## CF3CCH2⁻ formation from gas-phase CF3CF=CH2 by electron attachment with loss of a neutral fluorine atom, parent molecule: 2,3,3,3-tetrafluoropropene
r²SCAN-D4//ωB97X-D3(BJ) results
remark: not checked against measurements
0 K thermochemical limit for the reaction: 3.43 eV

## Si-O bond breaking by HF(aq) in SiO2 modeled as a Si(OSiH3)(OH)F-OSiH3 cluster, 3 further explicit waters, etchant at 1 mol/L, associative path
ωB97M-V/SMD//B3LYP-D4 results
remark: this method missed its lab check
maximum Gibbs energy rise from the reactants or any minimum to a later transition state at 25 °C: 44.7 kJ mol⁻¹
log10(k_Eyring/s⁻¹) per bond at 25 °C with 1 mol/L etchant: 5.0
base-10 logarithm of the second-order rate constant per bond in L/(mol·s) from the Eyring equation at 25 °C and infinite dilution: 5.0

## O-atom loss on electron ionization of gaseous CrOBr2 (products: CrBr2⁺ + O + 2 e⁻)
ωB97M-V//ωB97X-D3(BJ) results
remark: not checked against measurements; unsure, as CCSD(T) disagrees
0 K thermochemical limit for the reaction: 13.90 eV

## non-crystalline Si3N4 with 4.3 surface NH2 and 4.3 surface NH per square nanometer, reaction N-H* + Hf(NEtMe)4 → N-Hf(NEtMe)3* + HNEtMe (Hf(NEtMe)4 = tetrakis(ethylmethylamido)hafnium), 2.33 nm² cell, gas at 10 Pa
transition-state theory on optB88-vdW//r²SCAN+rVV10 results
remark: r2SCAN+rVV10 missed its lab check on sticking probabilities; its edge-sharing tetrahedra may be unusually reactive; one patch of a glass that a learned potential made; the slab has a lower form
Arrhenius activation energy of the reaction from the adsorbed state at 250 °C: 0.33 eV
log10 of the rate constant from the adsorbed state in s⁻¹ at 250 °C: 9.4
log kb (base 10, backward reaction, s⁻¹) at 250 °C: 9.3
log10 of the reactive sticking probability at 250 °C: -0.3

## HfF4 bulk phase (space group C2/c), etch reaction HfF4(s) + 4 HI(g) → HfI4(g) + 4 HF(g)
r²SCAN+rVV10 results
overall reaction energy per atom removed: 4.03 eV

## amorphous ternary oxide containing indium and gallium in a mole ratio of 1 to 1, In atom (bonded to 6 O at 2.17 to 2.24 Å), defect-free, quenched sample 3
r²SCAN with semicore states results
remark: such values missed their lab check, which had only other elements; a learned potential made the glass; the sign means little, as η is near 1
indium-115 quadrupolar coupling C_Q: -164 MHz

## alpha-cristobalite SiO2 (101) surface carrying 4.9 × 10¹⁴ NH2/cm², band of the symmetric N-H stretch of weakly hydrogen-bonded NH2 bonded to Si (one mode per cell) at the reacting site before the step N-H* + SiMe3(NMe2) → N-SiMe3* + HNMe2, 1.6 nm² cell
GGA-PBEsol results
remark: one of several forms of this termination
average interatomic distance in the bonds that stretch: 1.031 Å

## La-substituted polar orthorhombic HfO2 with La on 6.25% of cation sites and 1.56% of the O sites vacant to compensate it, (111) film at +2% biaxial strain, one quasi-random Hf30La2O63 cell, single domain, axis 1 the long one and 3 along the polarization as counted from fluorite
r²SCAN results
remark: not checked against measurements
C11: 213 GPa
C22: 345 GPa
C33: 350 GPa
C23: 101 GPa
C13: 47 GPa
C12: 71 GPa

## monoclinic hafnium(IV) oxide, substitutional As impurity at the Hf site, net spin 1 μB at charge 0 and 0 μB at charge -1
HISS results
remark: one charge is never the lowest (negative U); such values missed their lab check
photon energy of vertical emission on electron capture at charge 0, if radiative: 2.83 eV
vertical electron photoionization energy of the defect in charge state -1: 5.35 eV

## CH3C(O)OOH + GeH2(GeH3)2 reaction yielding CH3COOH + GeH(OH)(GeH3)2 in water, undissociated molecules at 1 mol/L in pure water, no explicit solvent
LC-ωPBE-D3(BJ)/SMD//B3LYP-D4 results
remark: checked against only a few measurements
Gibbs free energy of reaction at 25 °C: -355.8 kJ mol⁻¹

## monoclinic β-Ga2O3 (C2/m) with 8.33% of the Ga atoms replaced by Ta (3.2×10²¹ cm⁻³), periodic array of neutral dopants, site beside 6 O, at the undoped r2SCAN lattice, no spin-orbit coupling
LAK on r²SCAN geometries results
remark: not checked against measurements; dopant states pin the Fermi level, so the carrier count is an estimate
host-core-aligned shift of the valence band maximum (VBM) with doping: -0.150 eV
band-unfolding weight of the VBM state: 93 %
Ta character of the VBM: 0.2 %
valence band edge spin splitting (minority minus majority): 0.007 eV
energy shift of the bottom of the conduction band on doping, with the cores of the host atoms lined up: 0.043 eV
Bloch character retained by the conduction band edge: 69 %

## (2×2)-O/Ru(0001) (0.25 ML, hcp hollow), O atom (bonded to Ru, and to 3 Ru of the surface; one of 2 alike) of intact adsorbed RuO4, coverage 0.99 per nm²
PBEsol ΔSCF on r²SCAN+rVV10 geometries results
remark: not checked against measurements; partly dissociated, with a bond stretched by over 18%; at best metastable, as a reacted form is lower
O 1s binding energy shift relative to O bonded to Ru in gas-phase RuO4 (work function of the adsorbate-free surface added): -3.44 eV

## first transition state in the aqueous cleavage of the Si-Si bond of SiH(GeH3)2-SiH3 (a cluster model of SiGe) by water, 3 further explicit waters, in pure water, direct path with no adduct; at this point: Si-O forms, Si-Si breaks and H transfer
ωB97M-V/SMD//B3LYP-D4 results
bond order (Wiberg) of the Si–Si linkage to the departing fragment: 0.29
partial charge on the central Si from IAO population analysis: 0.65 e
IAO atomic charge on the departing Si atom: -0.18 e
Wiberg bond index of the forming Si–O bond: 0.66

## slab model of the monoclinic Hf0.5Zr0.5O2 (110) surface (P21/c, free-standing, 8 cation layers), Hf and Zr in alternate planes, at -1.5% biaxial strain, bare
r²SCAN+rVV10 results
remark: not checked against measurements; the k-mesh can miss a band edge
E_vac − E_VBM at the surface with the higher E_vac: 5.91 eV
ionisation potential referenced to the lower of the two faces' vacuum levels: 5.86 eV
electron affinity of the surface with the higher vacuum level: 1.84 eV
χ (surface with lower E_vac): 1.79 eV
theoretical VBM–CBM gap (counting any surface states): 4.1 eV

## ruthenium monosilicide (space group Pm-3m), V_RuV_Si
RPBE results
remark: the same calculation in r2SCAN missed its lab check on diffusion in compounds
defect formation energy (effective), E_f^eff, for the on-stoichiometry crystal at 300 °C: 1.50 eV

## atomic hydrogen adsorbed on rhodium (111) with silicon preadsorbed at 15.9 atoms/nm², 1.57 nm² cell
rev-vdW-DF2 results
net QTAIM charge on the adsorbate: -0.59 e
ΔΦ_ads: -0.06 eV
maximum harmonic vibrational wavenumber of the adsorbate: 2088 cm⁻¹

## hydroxylated hexagonal La2O3(0001), with 10.0 OH per nm², reaction OH* + EtSH → SEt* + H2O (surface group's replacement), 1.20 nm² cell
r²SCAN+rVV10 results
remark: the product isn't quite the equation's
formed La-S bond length in the final state (FS): 3.18 Å
formed H-O bond length in the final state (FS): 0.97 Å

## the first transition state in the aqueous cleavage of the Si-N bond of Si(OSiH3)3-NHSiH3 (a cluster model of silicon oxynitride) by H3PO4, 3 further explicit waters, etchant at 1 mol/L, associative path; at this point: Si-O forms
ωB97M-V/SMD//B3LYP-D4 results
Si-N Wiberg bond order (bond to the leaving group): 0.57
partial charge on the central Si from IAO population analysis: 1.87 e
IAO atomic charge on the departing N atom: -0.95 e
Wiberg bond index of the forming Si–O bond: 0.23

## the reaction cyclo[CH(SiCl2)CHCHCHCH]* → cyclo[CH(SiCl)CHCHCHCH]* + Cl* on Si-terminated IrSi(011) (axes b < a < c)
RPBE//rev-vdW-DF2 results
energy barrier for the surface reaction from the adsorbed initial state: 0.34 eV

## elementary step Al(CH3)Cl2* + * → Al(CH3)Cl* + Cl* on Al3Ti(110) with Al termination
rev-vdW-DF2 results
remark: this method puts whole depositions too far uphill
reaction energy for separately adsorbed reactants and products: 0.22 eV

## free pair of neutral phosphorus and iodine atoms, lowest electronic state found, head-on collision, by centre-of-mass energy
scalar-relativistic MP2 results
remark: not checked against measurements
apsis of the collision at 1 eV: 1.884 Å
apsis of the collision at 3 eV: 1.799 Å
apsis of the collision at 10 eV: 1.628 Å
apsis of the collision at 30 eV: 1.404 Å
apsis of the collision at 100 eV: 1.098 Å
apsis of the collision at 300 eV: 0.822 Å

## gas-phase dissociative electron attachment e⁻ + CuCp(C2Me2) → Cu(C2Me2) + Cp⁻, C2Me2: 2-butyne
B2GP-PLYP-D3(BJ)//ωB97X-D3(BJ) results
remark: not checked against measurements
0 K thermochemical limit for the reaction: 1.91 eV

## heazlewoodite (trinickel disulphide), r2SCAN structure
r²SCAN + Boltzmann transport with a constant mean free path results
remark: not checked against measurements
Δρ⊥/ρ0 (orbital, averaged over three axes, Bλ = 100 T·nm): 0.34 %
Δρ⊥/ρ0 (orbital, averaged over three axes, Bλ = 1000 T·nm): 17 %
longitudinal orbital MR ratio [ρ(B) − ρ(0)]/ρ(0) at Bℓ = 100 T nm, three-axis mean: 0.083 %
longitudinal orbital MR ratio [ρ(B) − ρ(0)]/ρ(0) at Bℓ = 1000 T nm, three-axis mean: 3.7 %

## first transition state in the aqueous oxidation of the In-P bond of In(OH)2(H2O)-PH2 (a cluster model of InP) by Cl2, 3 further explicit waters, etchant at 1 mol/L, multistep oxidation; at this point: P-Cl forms and Cl-Cl breaks
B3LYP-D4/C-PCM results
In–P(leaving group) distance: 2.505 Å
magnitude of the imaginary vibrational frequency: 45 cm⁻¹